Calculated properties

When Gd4CoCd (space group F-43m) is calculated with DFT (r2SCAN), the avg. Bader charge (Gd) is 0.80 e, the avg. Bader charge (Co) is -1.97 e and the avg. Bader charge (Cd) is -1.25 e.